## α-quartz silicon(IV) oxide, As_{Si}–As_{Si}, charge +1, spin 1/2, about C1 symmetry, nucleus: Si with 4 O at 1.61 to 1.64 Å, 3.19 Å from the atom with the most spin
PBEsol on HSE06 geometries results
remark: this charge is never the stable one; the isotropic part lacks core polarization
²⁹Si isotropic hyperfine coupling constant: -33.6 MHz
²⁹Si anisotropic HFCC A_aniso (A∥ = A_iso + 2A_aniso): -2.21 MHz

## o-hafnium(IV) oxide [Pca2_1], In_{Hf} center, in the growth that favours it most, with chemical potentials relative to the elements of -2.98 eV for In and -9.15 eV for Hf
r²SCAN with HSE06 band edges + a polaron self-interaction correction results
remark: not checked against measurements
defect formation energy at the valence band maximum (q = 0): 2.00 eV

## CsTe2O6 [Fd-3m], r2SCAN structure
PBEsol + Boltzmann transport with a constant relaxation time results
remark: the same calculation in r2SCAN missed its lab check on Hall coefficients for a constant mean free path; the mean Hall coefficient's sign depends on the scattering that is assumed
ordinary Hall effect (OHE) coefficient at 295 K (weak field, negative for electrons): -19.0 ×10⁻¹⁰ m³/C

## wurtzite gallium mononitride [P6_3mc], N_{i}–H_{i}, in its lowest form at each charge
DD-r²SCAN results
remark: not checked against measurements
lowest eigenvalue of the elastic dipole tensor in charge state 0 (positive for lattice expansion): 12.6 eV
second-largest principal component of the elastic dipole tensor for charge state 0 (positive if the defect expands the lattice): 14.1 eV
P_1 in the 0 charge state (elastic dipole principal values ordered P_1 ≥ P_2 ≥ P_3, positive for dilatation of the crystal): 25.7 eV